First-principles data

Calculations on Lu_Y (next to 6 Zn) in YZnSn (P63/mmc) (1-in-12 replacement) with mBEEF (remark: doubtful: it includes the strain energy of another functional's geometry) yield an energy of substitution of 0.45 eV.